Simulation summary

Zr2N [P42/mnm] was studied in OFR2, where its volume equals 15.9 Å³/atom.

AlBNP [Pmm2] (-3% biaxial strain in the (010) plane) was studied in r²SCAN+D4, where its volume equals 10.7 Å³/atom.

HfPt2S4Se2 [P-3m1] was studied in rVV10, where its hole mass (harmonic mean over directions) equals 0.727 m_e, its shear modulus (Hill average) equals 27.20 GPa, its Young's modulus (Hill average) equals 67.92 GPa, its elastic constant C11 equals 148.3 GPa and its elastic constant C12 equals 40.74 GPa.

Within mBJ, NaRb2TlF6 [R-3] (-0.75% equibiaxial strain in (0001)) is found to have a calculated smallest direct gap of 5.889 eV.

Within r2SCAN, MgHgSi2Sb4 [I-4] is found to have a calculated band gap of 0.59 eV.

Fe5NiGa2 [I4/mmm] (-2% equibiaxial strain in (100)) was studied in r²SCAN+rVV10, where its net magnetic moment equals 1.55 μB/atom.

phi-AgIn2 [I4/mcm] (-3% biaxial strain in the (110) plane) was studied in HSE06, where its density of states within about 0.2 eV of the Fermi level equals 0.303 states/eV per atom and its mean in-plane stress, positive in tension equals -2.379 GPa.

RhGaBr6 [C2] was studied in r²SCAN+D3(BJ), where its volume equals 26.9 Å³/atom.

Within HSE06, Ti6TaMoGe4 [C2/m] is found to have a volume of 15.6 Å³/atom.

Zr4Au3In [P4/mmm] was studied in BEEF-vdW, where its volume equals 20.6 Å³/atom.

La5TiIn2N2 [I4/mmm] was studied in PBEsol (remark: without LO-TO splitting), where its highest zone-center phonon frequency equals 492 cm-1.

Mo3Rh2Co [P-6m2] (at 8 GPa) was studied in PBEsol+DMFT, where its largest lasting moment of a d shell in the paramagnet equals 0.361 μB, its largest instantaneous moment of a d shell equals 1.772 μB and its mass enhancement of the quasiparticles equals 1.324.

Mg2Zn3S3Te2 [R3m] was studied in PBEsol (remark: doubtful), where its lattice thermal conductivity along the c axis at 300 K equals 2.724 W/(m K).

Within HSE06, Cu2Si [P-62m] is found to have a density of states within about 0.2 eV of the Fermi level of 0.173 states/eV per atom.

Within B3LYP, Cd2Be2SSe3 [P3m1] is found to have a calculated band gap of 2.47 eV.

BaBi2S4 [Cmcm] was studied in PET-OMat-S (machine-learned potential), where its volume equals 28.1 Å³/atom.

CuAg2SbTe4 [Cmmm] was studied in r2SCAN, where its mean distance from Cu to its 6 nearest neighbours equals 2.799 Å.

Ba3Mg3SbAs2H3 [R3] was studied in r2SCAN, where its calculated band gap equals 2.14 eV.

Within PBEsol+SOC, hexagonal niobium disilicide is found to have a density of states within about 0.2 eV of the Fermi level of 0.377 states/eV per atom.

MgLaY [Cmcm] was studied in PBEsol (remark: without LO-TO splitting), where its highest zone-center phonon frequency equals 208 cm-1.

Within PET-OMat-S (machine-learned potential), Rb2K2SeS [Pmn21] (-0.5% biaxial strain in the (010) plane) is found to have an energy relative to the unstrained cell of 0.178 meV/atom and a mean in-plane stress, positive in tension of -0.169 GPa.

GePb3SiC4Sn [P1] was studied in PET-OMAD-S (machine-learned potential), where its highest zone-centre vibration of the computed cell equals 701.9 cm⁻¹ and its energy of mixing from GeSi4C4Sn and GePb4C4Sn in the I-4 structure equals 14.43 meV/atom.

Within PET-OMat-S (machine-learned potential), MgZn2Te3 [P3m1] is found to have a volume of 31.2 Å³/atom.

MgCdZn3O5 [R3m] was studied in PET-OMat-S+D3(BJ) (machine-learned potential), where its shear modulus (Hill average) equals 35.98 GPa, its Young's modulus (Hill average) equals 98.23 GPa, its elastic constant C11 equals 177.6 GPa, its elastic constant C12 equals 91.76 GPa, its elastic constant C13 equals 84.56 GPa and its elastic constant C33 equals 218.7 GPa.